Calculated properties

When the product complex of the vapor-phase ligand redistribution WO2(C2H5)Cl + Zn(C2H5)2 → WO2(C2H5)2 + Zn(C2H5)Cl (S = 0) is calculated with ωB97X-D3(BJ), the W–Cl distance (bond broken in the reaction) is 2.67 angstrom, the bond order (Mayer) of the W–Cl bond broken on going from reactants to products is 0.41, the Zn–C distance (bond broken in the reaction) is 4.11 angstrom, the bond order (Mayer) of the Zn–C bond broken on going from reactants to products is 0.00, the d(W–C) for the bond formed by the reaction is 2.12 angstrom and the Mayer bond order (MBO) of the W–C bond created during the reaction is 1.03.